Simulation summary

Q: What does DFT (PBEsol) give for Ta on the Hf site in K₂HfPoO₆ (Fm-3m) (1 in 4)?
A: The substitution energy is 0.27 eV.

Q: What does r2SCAN meta-GGA give for Sc₂Ni₂Si (scandium nickel silicide) (C2/c)?
A: The formation energy from the elements is -0.73 eV/atom.

Q: What does r²SCAN+rVV10 give for the (11-20) surface of LiRaFeF₆ (lithium radium iron fluoride) (P312) (10.6 Å film)?
A: The magnetization M is 0.56 μ_B/atom.

Task: estimate the r2SCAN meta-GGA result for Nb substituting for Zr (next to 6 P) in Zr4P3S (R-3m) (1 in 16) (remark: doubtful: the cells may differ in a second way, such as a distortion that only some of them made, so their differences needn't come from the stated change).
Answer: electronic density of states near the Fermi level (within about 0.4 eV) 0.414 states/eV per atom

Task: estimate the r2SCAN meta-GGA result for the (100) surface of NaBaAgSnSe4 (I-4) (3.7 Å film).
Answer: surface energy per unit area 0.29 J/m2

Q: What does r2SCAN meta-GGA give for the Zr-Ir-In compound Zr₂Ir₃In₂ (R-3m)?
A: The electronic density of states near the Fermi level (within about 0.4 eV) is 0.304 states/eV per atom.

Q: What does vdW-DF3-opt2 give for Ca on the K site in KLaSiS₄ (P2₁) (1 in 4) (remark: doubtful: it includes the strain energy of another functional's geometry)?
A: The substitution energy is 0.42 eV.

Task: estimate the r²SCAN+rVV10 result for Mn substituting for Zn in chalcopyrite ZnSiAs2 (I-42d) (1 in 10).
Answer: substitution energy 0.22 eV